Simulation summary

[DFT-PBEsol] FeZn6 [Fm-3m, no. 225], (111) plane strained biaxially by +1%: calculated band gap = 0.00 eV
[GW (G0W0 from r²SCAN)] C8H20AsLiO4 [C2/c], at 12 GPa: calculated band gap = 1.54 eV
[HSE06+D3] C26H16S2 [P21/c]: calculated band gap = 3.06 eV
[DFT-HSE06] Cd7Se6Te [R3m, no. 160]: calculated band gap = 0.84 eV
[TPSS] Hg3S2Te [Imm2, no. 44]: calculated band gap = 0.00 eV
[DFT-HSE06] Sr2YO3F [P4/nmm, no. 129]: calculated band gap = 4.61 eV
[HSE06+D3] C4H9N5 [C2/c, no. 15], (001) plane strained biaxially by -1.5%: calculated band gap = 6.96 eV
[HLE17] PbH3Cl [Cmc21, no. 36], under an applied pressure of 1 GPa: calculated band gap = 4.23 eV
[DFT-PBEsol] TiVCr2N4 [Pmmm, no. 47] (remark: doubtful): calculated band gap = 0.00 eV
[DFT-PBEsol] Pb6SSeTe4 [Cm, no. 8]: calculated band gap = 0.38 eV
[DD-r²SCANH] LiTaO2 [R3m, no. 160]: calculated band gap = 2.89 eV
[PBEsol+D3] diarsenic tritelluride (As2Te3), two-dimensional (2D) nanosheet: calculated band gap = 0.46 eV